{"formula": "In2Te2Se", "sg": "Cc", "xc": "G0W0 from r2SCAN (with r2SCAN's spin-orbit coupling added)", "theoretical minimum direct band gap (G0W0+SOC) [eV]": 1.75, "theoretical offset of the smallest direct gap above the band gap in G0W0 with SOC [eV]": 0.00}
{"formula": "CaGe₃Se₄", "sg": "Pm", "xc": "r2SCAN+rVV10", "mass per unit volume [g/cc]": 4.94, "energy above the convex hull of competing phases [meV atom⁻¹]": 65, "cohesive energy per atom [eV/atom]": 3.85}
{"formula": "lithium manganese arsenate (LiMnAsO₄)", "sg": "Pnma", "xc": "Boltzmann equation in r2SCAN+U", "average frequency-normalised phonon broadening at 300 K from r2SCAN+U Boltzmann transport calculations [%]": 9.01}
{"formula": "GaKSb₄", "sg": "Pnma", "xc": "phonons at Γ and the response to a field (r2SCAN+rVV10)", "relative permittivity ε_r (static, AMSET input)": 13.7, "effective polar optical phonon energy ħω_po [meV]": 16}
{"formula": "Hf₃O₈Si", "sg": "I-42m", "xc": "an optimally tuned hybrid with spin-orbit coupling", "theoretical bandgap [eV]": 7.07}
{"formula": "ScWO4", "sg": "Cmmm", "xc": "r2SCAN+U", "bulk modulus [GPa]": 218}
{"formula": "Cu₂O₂Sr", "sg": "I4₁/amd", "case": "temperature: 300, mass of: Cu, mass: 16.0", "xc": "Boltzmann equation in r2SCAN+U, with Cu's mass set to 16", "relative coherence contribution to the lattice thermal conductivity at 300 K (BTE, r2SCAN+U, mass of one element modified) [%]": 9.89, "ratio of four-phonon to total scattering for heat-transporting modes at T = 300 K in an r2SCAN+U BTE calculation with the mass of one atomic species altered [%]": 20.1, "κ-weighted median phonon MFP at 300 K with mass substitution on one element (Boltzmann transport, r2SCAN with Hubbard U) [nm]": 14.5, "a-axis phonon thermal conductivity κ_ph at T = 300 K (Boltzmann transport, r2SCAN with Hubbard U, one element's mass artificially changed) [W/(m·K)]": 4.13, "b-axis κ_L at 300 K (r2SCAN+U, phonon BTE, one element's mass altered) [W/(m·K)]": 4.13, "lattice thermal conductivity along the c axis at 300 K (BTE, r2SCAN+U, one element's mass altered) [W/(m·K)]": 3.71}
{"formula": "SrGeSe2", "sg": "Pmc21", "xc": "Boltzmann equation in r2SCAN", "off-diagonal fraction κ_OD/κ_L at 300 K (BTE, r2SCAN) [%]": 6.75, "max/min LTC anisotropy at 300 K (DFT-r2SCAN + BTE)": 1.98, "worst-direction phonon thermal conductivity k_ph at 300 K (Boltzmann transport, r2SCAN) [W/(m·K)]": 1.27, "average phonon broadening relative to mode frequency at 300 K from the BTE with the r2SCAN functional [%]": 2.30, "mean κ_lat at T = 300 K obtained by solving the phonon Boltzmann equation with r2SCAN force constants [W/(m·K)]": 1.88, "average lattice thermal conductivity at 300 K for a grain size of 20 nm (r2SCAN) [W/(m·K)]": 1.16}
{"formula": "As2Se3", "sg": "R-3m", "xc": "r2SCAN+D4", "mass per unit volume [g/cc]": 5.53, "energy above the convex hull of competing phases [meV atom⁻¹]": 43, "lab value": "As2Se3 (amorphous): density 4.62 g/cm³ (bulk glass)"}
{"formula": "CaF2", "sg": "Fm-3m", "xc": "fully quasi-harmonic phonons in HSE06 (with r2SCAN's k-mesh correction)", "α_V/3 (300 K, full QHA, HSE06) [×10⁻⁶ K⁻¹]": 23.3, "lab value": "linear thermal expansion coefficient 19.5 10⁻⁶/K (fluorite, 273 to 373 K)"}
{"formula": "Nb₂O₁₃Se₄", "sg": "Pc", "xc": "DFT (r2SCAN)", "cell volume per atom [A^3/atom]": 14.5}
{"formula": "YPdSi", "sg": "Pmmn", "xc": "DFT (r2SCAN)", "ΔE_f [eV/atom]": -1.05}